Calculated properties

Task: estimate the r2SCAN result for the (10-10) surface of MgCu3Zn2 in P63/mmc (3.6 Å film) (remark: doubtful).
Answer: electronic density of states near the Fermi level (within about 0.2 eV) 0.306 states/eV per atom

Q: What does r2SCAN give for Nb<sub>6</sub>MoRu(100) in I4/mmm (9.1 Å film)?
A: The electronic density of states near the Fermi level (within about 0.2 eV) is 0.874 states/eV per atom.

Task: estimate the HSE06 result for Ca<sub>3</sub>Pt<sub>2</sub>In<sub>3</sub> in P-62m.
Answer: electronic density of states near the Fermi level (within about 0.2 eV) 0.460 states/eV per atom

Q: What does PBEsol give for ScNbRuRh(110) in F-43m (6.7 Å film)?
A: The electronic density of states near the Fermi level (within about 0.2 eV) is 0.762 states/eV per atom.

Q: What does optB88-vdW give for Hf<sub>2</sub>TiSe<sub>4</sub>Te<sub>2</sub> in Cm?
A: The electronic density of states near the Fermi level (within about 0.2 eV) is 0.249 states/eV per atom.

Q: What does LDA give for CuGePSe in R3m?
A: The electronic density of states near the Fermi level (within about 0.2 eV) is 0.189 states/eV per atom and the average electron speed at the Fermi level is 4.114 10⁵ m/s.

Q: What does r²SCAN+SOC give for Y<sub>2</sub>InN(001) in Cmcm (12.0 Å film)?
A: The electronic density of states near the Fermi level (within about 0.2 eV) is 0.574 states/eV per atom.

Q: What does r²SCAN+rVV10 give for K<sub>2</sub>MgCoH<sub>6</sub>(11-20) in P-3m1 (8.6 Å film)?
A: The electronic density of states near the Fermi level (within about 0.2 eV) is 0.331 states/eV per atom.

Task: estimate the PBEsol result for ordered LaGa<sub>0.5</sub>Al<sub>2.5</sub> in Amm2 (remark: doubtful).
Answer: electronic density of states near the Fermi level (within about 0.2 eV) 0.309 states/eV per atom

Q: What does HSE03 give for the (101) surface of TiTa in P4/mmm (10.3 Å film)?
A: The electronic density of states near the Fermi level (within about 0.2 eV) is 1.202 states/eV per atom.

Task: estimate the HSE06 result for Ba<sub>3</sub>O<sub>2</sub>(110) in I4<sub>1</sub>md (5.5 Å film).
Answer: electronic density of states near the Fermi level (within about 0.2 eV) 0.383 states/eV per atom

Task: estimate the vdW-DF-C09 result for the (10-11) surface of Ga2Al3 in R-3m (10.0 Å film).
Answer: electronic density of states near the Fermi level (within about 0.2 eV) 0.410 states/eV per atom

Task: estimate the OFR2 result for Mg3Ga in P-6m2.
Answer: electronic density of states near the Fermi level (within about 0.2 eV) 0.371 states/eV per atom

Q: What does vdW-DF-C09 give for the (110) surface of TaNiAl2 in P4/mmm (6.0 Å film)?
A: The electronic density of states near the Fermi level (within about 0.2 eV) is 0.656 states/eV per atom.

Q: What does HSE06 give for a (001) thin film of Sc<sub>2</sub>ZrN<sub>3</sub> (about 10 Å thick ({110} on the underlying cubic axes))?
A: The electronic density of states near the Fermi level (within about 0.2 eV) is 0.252 states/eV per atom.

Q: What does r²SCAN+rVV10 give for LuAu<sub>3</sub>(100) in Pmmn (7.4 Å film) (remark: doubtful)?
A: The electronic density of states near the Fermi level (within about 0.2 eV) is 0.358 states/eV per atom.